Calculated properties

Q: What does r2SCAN+rVV10 give for the Cu(111)/double-layer graphene coincidence interface containing P (energetically most stable site, solute density 1 per 0.66 nm², commensurate at 12:13 surface cells, rotated through 16.1°, graphene lattice strained by -1.5% and -1.5%) (remark: an idealized interface, with no sites tried inside the graphene)?
A: The smallest P-Cu spacing around the P solute is 2.49 Å, the smallest P-C spacing around the P solute is 3.35 Å, the Bader charge of the P solute is -0.60 e, the atomic magnetic moment of the P solute, Hirshfeld partitioning is 0.00 Bohr magnetons and the Voronoi polyhedral volume of the P solute atom is 14.1 Å3.